DFT results

When La3ZnAlS7 (space group P63) is calculated with r2SCAN, the largest linear electro-optic coefficient is 0.77 pm/V, the largest product of the cubed refractive index and the Pockels coefficient is 11.1 pm/V and the max. EO figure of merit n³r/ε$_{r}$ (ε$_{r}$ parallel to the field) is 0.68 pm/V.